First-principles data

rMS-RPBEl gives a film with its surfaces parallel to the (10-10) planes of Au<sub>5</sub>Ta (~13 Å slab cut parallel to the {11-20} planes of the hexagonal parent structure) an electronic density of states near the Fermi level (within about 0.2 eV) of 0.573 states/eV per atom.
AM05 predicts that the (10-11) surface of PdNi2Sn4 [R-3m] (10.6 Å film) has an electronic density of states near the Fermi level (within about 0.2 eV) of 0.486 states/eV per atom.